First-principles data

According to r²SCAN, for the best-conducting or the mean polarisation, Hf$_{6}$CN$_{2}$ [P$\bar{3}$1m] (remark: above a zero of ε1 at 1.42 eV that is too damped to count) has a first plasmon energy E$_{p}$ (best-conducting or mean polarisation) of 16.89 eV.

At the r²SCAN, for the best-conducting or the mean polarisation level, RuMn$_{3}$Ho$_{4}$Si$_{4}$ [P$\bar{4}$m2] (remark: above a zero of ε1 at 0.25 eV that is too damped to count) shows a first plasmon energy E$_{p}$ (best-conducting or mean polarisation) of 16.23 eV.

At the r²SCAN+rVV10, for the best-conducting or the mean polarisation level, TaBi$_{6}$O$_{12}$ [R$\bar{3}$] shows a first plasmon energy E$_{p}$ (best-conducting or mean polarisation) of 0.87 eV.

According to r²SCAN, for the best-conducting or the mean polarisation, Sc4SbTe3 [P63/mmc] (remark: above a zero of ε1 at 1.40 eV that is too damped to count) has a first plasmon energy E$_{p}$ (best-conducting or mean polarisation) of 16.50 eV.

According to r²SCAN+rVV10, for the best-conducting or the mean polarisation, In$_{3}$Sc$_{7}$ [Cmmm] (wavelength: 633, thickness: 10) (remark: above a zero of ε1 at 0.59 eV that is too damped to count) has a first plasmon energy E$_{p}$ (best-conducting or mean polarisation) of 12.99 eV.

According to r²SCAN, for the best-conducting or the mean polarisation, Rh3Bi2S2 [C2/m] (remark: above a zero of ε1 at 0.42 eV that is too damped to count) has a first plasmon energy E$_{p}$ (best-conducting or mean polarisation) of 20.12 eV.

At the r²SCAN, for the best-conducting or the mean polarisation level, ZrSb [Cmcm] (remark: above a zero of ε1 at 0.32 eV that is too damped to count) shows a first plasmon energy E$_{p}$ (best-conducting or mean polarisation) of 17.06 eV.

At the r²SCAN, for the best-conducting or the mean polarisation level, SnCuMg [F$\bar{4}$3m] shows a first plasmon energy E$_{p}$ (best-conducting or mean polarisation) of 2.03 eV.